Compound, System, Method, Remark, Result
Cl substituting for Si at the coincidence interface of tetragonal MoSi2(110) with Si-terminated 3C-SiC(111), "interfacial solute density of one atom per 0.71 nm², 4:9 surface cells in coincidence at 0.1°, SiC side strained by -2% and -2.3%", DFT-r2SCAN, "not checked against measurements; an idealized interface, with no sites tried inside the SiC; includes a transfer of charge that parted faces wouldn't have", impurity segregation energy to the cleaved SiC face from substitutional solution in bulk MoSi2 (negative favours segregation) -5.93 eV
C substituting for Si at the coincidence interface of tetragonal MoSi2(110) with Ti-terminated TiN(111), "one solute atom per 0.71 nm², matched at 4:9 surface cells, rotated by 0.1°, TiN strained by 0.9% and 0.6%", DFT-r2SCAN, "not checked against measurements; an idealized interface, with no sites tried inside the TiN; the conductor would break within itself first", impurity segregation energy to the cleaved TiN face from substitutional solution in bulk MoSi2 (negative favours segregation) -2.71 eV